Calculated properties

Task: estimate the RPBE result for a (112) slab of Sn2CuRhLa (P4/nmm, tetragonal).
Answer: RPBE-calculated hydrogen adsorption energy ΔE_H* -0.44 eV

Task: estimate the r2SCAN result for OsMg2H6 (Fm-3m, cubic).
Answer: net spin moment 0.00 μ_B/atom

Q: What does our DFT code (PBEsol) give for Si: silicon with 1 P added and 3 Si removed, in charge state +1, structure 4105fe?
A: The relative energy (starting structure = 0) is -0.87 eV.

Task: estimate the VASP (PBEsol with hybrid band edges) result for SnSe doped to 10^20.37 cm⁻³ with lithium and grown at 670 °C with the anion chemical potential a fraction 1 of the way from the anion-poor to the anion-rich limit.
Answer: log₁₀ of the free-hole density n_h in cm⁻³ 20.35, acceptor energy level 0.00087 eV, log10 of the compensating charge concentration in cm⁻³ 18.46 and supersaturation in energy terms 0.0835 eV

Q: What does our DFT code (PBE) give for the Ir-first type-A CoSi2 contact to 3 × 10²⁰ cm⁻³ doped Si with 1/3 monolayer of B in atomic plane 2?
A: The ideal work of adhesion is 2.27 J/m², the E_F depth into the slab bands is 0.00 eV and the log10 of ρ_c for the p-type contact is -8.81 Ω cm².

Q: What does VASP (PBEsol with hybrid band edges) give for ZnSe, doped with 10^15.87 cm⁻³ Li, grown at 1000 °C with anion share 1?
A: The log₁₀ of the free-hole density n_h in cm⁻³ is 15.86, the log10 dopant solubility [cm^-3] is 20.82 and the supersaturation in energy terms is -1.31 eV.

Task: estimate the r2SCAN result for Be2ZnS3 (Imm2, orthorhombic).
Answer: r2SCAN-calculated ε_inf 5.14

Q: What does HSE (32% exact exchange) give for S in Al39Ga9N48 at −1% strain?
A: The formation energy ΔE_f from strain-free parent binaries is 21 meV per cation.

Q: What does r2SCAN+rVV10 give for the (100) surface of antiperovskite Ca3SnO (Pm-3m) (remark: may be polar)?
A: The γ_surf is 1.20 J/m².

Task: estimate the r2SCAN result for Rh2Ra (Fd-3m, cubic).
Answer: ρ_calc 11.18 g/cc, decomposition energy ΔE_d (compound minus competing phases) 133 meV per atom, E_coh per atom 4.04 eV atom⁻¹ and DOS(E_F) 0.98 per eV per atom

Q: What does r2SCAN give for Zr2TcOs (Fm-3m)?
A: The net spin moment is 0.00 μ_B/atom.

Q: What does r2SCAN+rVV10 give for AlPb2SbO6 (Fm-3m, cubic)?
A: The net spin moment is 0.00 μ_B/atom.

Q: What does r2SCAN hyperfine tensors give for the NV defect (q = −1) with one tin atom each in the side and back positions in zinc-blende SiC with 4.9% carbon-13, 2.5% silicon-29 and strain components of +1.2%, +0.6% and 0%?
A: The number of nuclear spins usable as memories per center is 0.913.

Q: What does HSE06 give for Ba3WO6 (Fm-3m)?
A: The computed bandgap energy is 4.09 eV.

Task: estimate the r2SCAN result for FeReP (Pnma, orthorhombic).
Answer: formation enthalpy -0.27 eV atom⁻¹

Q: What does r2SCAN+rVV10 give for tetragonal SnP?
A: The formation enthalpy is -0.05 eV atom⁻¹.